the first transition state in the aqueous cleavage of the Si-N bond of Si(NH2)3-NH2 (a cluster model of silicon nitride) by NH2OH (by its O) (3 further explicit waters, etchant at 1 mol/L, associative path; at this point: Si-O forms) was studied in ωB97M-V/SMD//B3LYP-D4, where its Si-N Wiberg bond order (bond to the leaving group) equals 0.54, its intrinsic atomic orbital charge on the central Si equals 1.74 e, its intrinsic atomic orbital charge on the leaving N equals -0.80 e and its Si-O Wiberg bond order (forming bond) equals 0.14.
Within HSE06, Al_Ga–V_O in indium gallium zinc oxide (P2/m, monoclinic) (cations ordered, O site, first shell of 1 Ga + 3 In with mean distance 2.15 Å, m_tot = 1 μB at q = +1 and 0 μB at q = 0, metastable (not lowest-energy) state at q = 0) (remark: one charge is never the lowest (negative U); the pair isn't bound at some charges; such values missed their lab check) is found to have a relaxation energy (charge +1, from the geometry of charge 0) of 0.97 eV, a Huang Rhys factor (charge +1, from the geometry of charge 0) of 43, an effective phonon energy (charge +1, along the +1/0 configuration coordinate) of 18 meV, an effective phonon energy (charge 0, along the +1/0 configuration coordinate) of 19 meV and an emission width at 0 K (hole capture at charge 0) of 0.44 eV.